Computed values

initially clean Cu(111) with 1.5 I atoms added per nm², recoil ejection of I from the surface, kick along the outward normal to the I atom, which has 3 I-Cu bonds to the surface and is outermost, 0.66 nm² cell at 0 K | r²SCAN molecular dynamics (remark: this method missed its lab check on differences between elements' cohesive energies; from the kinematics of one elastic head-on hit from behind, so not a sputtering threshold) | min. He ion impact energy for threshold recoil 25.8 eV | min. Ne ion impact energy for threshold recoil 6.47 eV | min. Ar ion impact energy for threshold recoil 4.21 eV | min. Kr ion impact energy for threshold recoil 3.20 eV | min. Xe ion impact energy for threshold recoil 3.06 eV | knock-on threshold (incident electron energy) 154 keV
Si(110) with an on-top H monolayer (one per top Si) in which F replaces H at an areal density of 2.4 nm⁻², recoil ejection of F from the surface, kick along the outward normal to the F atom, which has 1 F-Si bond to the surface and is outermost, 1.25 nm² cell at 0 K | r²SCAN molecular dynamics (remark: this method missed its lab check on differences between elements' cohesive energies; from the kinematics of one elastic head-on hit from behind, so not a sputtering threshold) | min. He ion impact energy for threshold recoil 12.1 eV | min. Ne ion impact energy for threshold recoil 6.94 eV | min. Ar ion impact energy for threshold recoil 7.94 eV | min. Kr ion impact energy for threshold recoil 11.5 eV | min. Xe ion impact energy for threshold recoil 15.7 eV | knock-on threshold (incident electron energy) 56.9 keV